the surface reaction CH₂C(O)CHCO_ads → CH₂C(CH)O_ads + CO_ads over Ni(111) was studied in harmonic transition-state theory on rev-vdW-DF2 (remark: this method missed its lab check on barriers), where its log10(kf/s⁻¹) at 200 °C equals 7.4, its log10(kf/s⁻¹) at 300 °C equals 8.5, its log10(kf/s⁻¹) at 400 °C equals 9.2 and its log₁₀(k_−1/s⁻¹), reverse step, per site with θ = 1 for each reacting adsorbate, T = 300 °C equals 3.7. Within harmonic transition-state theory on rev-vdW-DF2, the reaction CH3NH2* → CH3NH* + H* on Si/Ti-terminated C54-TiSi2(131) (axes a < b < c) (remark: this method missed its lab check on barriers) is found to have a log10(kf/s⁻¹) at 200 °C of 4.4, a log10(kf/s⁻¹) at 300 °C of 5.9, a log10(kf/s⁻¹) at 400 °C of 6.9, a log₁₀(k_−1/s⁻¹), reverse step, per site with θ = 1 for each reacting adsorbate, T = 300 °C of 6.4 and a log10 γ at 300 °C, γ = reaction probability per gas-surface collision of 0.0. Within harmonic transition-state theory on optB88-vdW//rev-vdW-DF2, the surface reaction CH₃CCCCH₃(ads) + O(ads) → CH₃CCCCH₂(ads) + OH(ads) on Mo(110) (remark: the same calculation in rev-vdW-DF2 missed its lab check on barriers) is found to have a log₁₀(k1/s⁻¹), forward step, per site with θ = 1 for each adsorbed reactant, T = 200 °C of -2.6, a log₁₀(k1/s⁻¹), forward step, per site with θ = 1 for each adsorbed reactant, T = 300 °C of 0.0, a log₁₀(k1/s⁻¹), forward step, per site with θ = 1 for each adsorbed reactant, T = 400 °C of 1.9 and a log₁₀(k_−1/s⁻¹), reverse step, per site with θ = 1 for each reacting adsorbate, T = 300 °C of 8.9. Within harmonic transition-state theory on optB88-vdW//rev-vdW-DF2, the decomposition of surface-bound CH₃CH₂CHC to surface-bound CH₂CH₂CHC and hydrogen adatom on Rh(211) (remark: the same calculation in rev-vdW-DF2 missed its lab check on barriers) is found to have a log10(kf/s⁻¹) at 200 °C of 6.5, a log10(kf/s⁻¹) at 300 °C of 7.5, a log10(kf/s⁻¹) at 400 °C of 8.2 and a log₁₀(k_−1/s⁻¹), reverse step, per site with θ = 1 for each reacting adsorbate, T = 300 °C of 7.0. Within harmonic transition-state theory on r²SCAN+rVV10//rev-vdW-DF2, the surface reaction Al(CH₃CH(CH₂)CH₃)2Cl(ads) → Al(CH₃CH(CH₂)CH₃)Cl(ads) + CH₃CH(CH₂)CH₃(ads) on Al₃Ta(110) with Al termination (remark: the same calculation in rev-vdW-DF2 missed its lab check on barriers; a pose with a barely broken bond is lower) is found to have a log10(kf/s⁻¹) at 200 °C of 10.9, a log10(kf/s⁻¹) at 300 °C of 11.2 and a log10(kf/s⁻¹) at 400 °C of 11.4. the reaction RuO3* → RuO2* + O* on Ru(0001) precovered with 5.9 N per nm² (1.02 nm² cell) was studied in harmonic transition-state theory on r²SCAN+rVV10//rev-vdW-DF2 (remark: the same calculation in rev-vdW-DF2 missed its lab check on clean surfaces' barriers), where its log10(kf/s⁻¹) at 200 °C equals 10.7, its log10(kf/s⁻¹) at 300 °C equals 11.1, its log10(kf/s⁻¹) at 400 °C equals 11.4 and its log₁₀(k_−1/s⁻¹), reverse step, per site with θ = 1 for each reacting adsorbate, T = 300 °C equals 7.5. Within harmonic transition-state theory on r²SCAN+rVV10//rev-vdW-DF2, the reaction Ir(CH2CHCH2)* + O* → Ir(CH2CHCH)* + OH* on Ir(111) (remark: the same calculation in rev-vdW-DF2 missed its lab check on barriers) is found to have a log₁₀(k1/s⁻¹), forward step, per site with θ = 1 for each adsorbed reactant, T = 200 °C of -1.9, a log₁₀(k1/s⁻¹), forward step, per site with θ = 1 for each adsorbed reactant, T = 300 °C of 0.5, a log₁₀(k1/s⁻¹), forward step, per site with θ = 1 for each adsorbed reactant, T = 400 °C of 2.3 and a log₁₀(k_−1/s⁻¹), reverse step, per site with θ = 1 for each reacting adsorbate, T = 300 °C of 5.3. the reaction Ti(CH₃)₂* + H* → Ti(CH₃)* + CH₄* on Al-terminated Al₃Ti(110) was studied in harmonic transition-state theory on optB88-vdW//rev-vdW-DF2 (remark: the same calculation in rev-vdW-DF2 missed its lab check on barriers; the saddle is only one stage's, and another may be higher; a lower minimum lies just before the saddle; DFT didn't follow the whole path), where its log₁₀(k1/s⁻¹), forward step, per site with θ = 1 for each adsorbed reactant, T = 200 °C equals 5.4, its log₁₀(k1/s⁻¹), forward step, per site with θ = 1 for each adsorbed reactant, T = 300 °C equals 6.9 and its log₁₀(k1/s⁻¹), forward step, per site with θ = 1 for each adsorbed reactant, T = 400 °C equals 7.9.